crystal	space group	method	result
Al1 Li1 S4	No. 14	time-dependent LDA	energy of the dominant peak in the electron energy-loss spectrum from time-dependent DFT 20.0 eV
Ga2 O7 Si3	No. 36	r²SCAN+rVV10	ΔHf -2.4 eV/atom